First-principles data

Task: estimate the r2SCAN+rVV10 result for a free-standing (-111) film of 2 cation layers cut from monoclinic (P21/c) Hf0.5Zr0.5O2 (Hf and Zr in alternate planes, with 4 H2O taken up on each face per 44 Å² cell) (remark: not checked against measurements).
Answer: distance between cation planes 1 and 2, counting inward from the surface (average of top and bottom faces) 3.138 Å